{"formula": "HfZr3N4", "sg": "Cmmm", "case": "+2.25% shear strain between [100] and [001]", "xc": "MS2", "density of states within about 0.2 eV of the Fermi energy [states/eV per atom]": 0.331}